First-principles data

Calculations on a pair made of substitutional Si and H at an interstitial site in diamond-cubic germanium (at the measured lattice, charge 0, spin 1/2, about C3v symmetry, nucleus: Ge with 4 Ge at 2.44 to 2.45 Å, 8.41 Å from the atom with the most spin, mean of 3 alike) with hybrid DFT (HSE06) (remark: this charge is never the stable one; probably depends on the cell's size; the isotropic part lacks core polarization) yield a ⁷³Ge isotropic HF parameter a of -15.6 MHz and a ⁷³Ge dipolar hyperfine constant T (A∥ = a_iso + 2T) of -0.39 MHz.

With hybrid DFT (HSE06), we obtain for a pair made of a substitutional Sb impurity at the Ge site and a Ge vacancy in rutile germanium dioxide (charge -2, spin 1/2, about C1 symmetry, nucleus: Ge with 6 O at 1.74 to 1.96 Å, 1.91 Å from the atom with the most spin) (remark: the isotropic part lacks core polarization) a ⁷³Ge isotropic HF parameter a of 10.8 MHz and a ⁷³Ge dipolar hyperfine constant T (A∥ = a_iso + 2T) of 0.26 MHz.